[GGA-PBE] Rh (001), 17.2 Å slab: density of states within about 0.2 eV of the Fermi level = 1.487 states/eV per atom
[PBE+D3(BJ)] VS₂ in P3̄m1: density of states within about 0.2 eV of the Fermi level = 0.685 states/eV per atom, mean Fermi velocity = 3.408 10⁵ m/s